Calculated properties

Zn2STe (P-4m2)
functional: Stillinger-Weber (force field)
average volume per atom: 24.2 Å³ per atom

TaIrCo₂ (P4/mmm)
functional: PBE
density of states within about 0.2 eV of the Fermi energy: 0.811 states/eV per atom
average band velocity magnitude at EF: 3.038 10⁵ m/s